First-principles data

compound, symmetry, system, method, result
NaI, -, "(110) film, about 11 Å thick", PBEsol, lattice constant a 4.529 Å; lattice constant b 6.405 Å; mean distance to the nearest neighbour 3.127 Å; height between the outermost atoms 9.146 Å
tetragonal Mg2SnSiN4, I-4, "Al_Sn defect, 1 in 4", PBEsol, lattice constant a 4.696 Å; lattice constant c 8.679 Å; mean distance from the doped site to its 4 nearest neighbours 1.904 Å; change in volume per atom -1.976 %
rock salt CaSe, Fm-3m, "Pb_Ca defect, 1 in 16", r2SCAN, lattice constant a 5.963 Å; mean distance from the doped site to its 6 nearest neighbours 3.039 Å; change in volume per atom 0.994 %
Si2GeSn, R3m, -, PBE, lattice constant a 4.130 Å; lattice constant c 20.28 Å
monoclinic Ge3Si3N8, Pm, "Sb_Ge defect (site 2 of 3), 1 in 6", PBE, lattice constant a 8.048 Å; lattice constant b 3.041 Å; lattice constant c 7.983 Å; mean distance from the doped site to its 4 nearest neighbours 2.032 Å; change in volume per atom 3.964 %
orthorhombic WSiGe, Pmmn, -, PBE, lattice constant a 3.281 Å; lattice constant b 8.072 Å; lattice constant c 6.589 Å
cubic Na2MoO4, Fd-3m, "vanadium incorporated on the molybdenum sublattice, 1 in 8", r2SCAN, lattice constant a 9.053 Å; mean distance from the doped site to its 4 nearest neighbours 1.716 Å; change in volume per atom -0.459 %
rhombohedral CdZnSn2O6, R3, -, PBEsol, lattice constant a 5.406 Å; lattice constant c 14.39 Å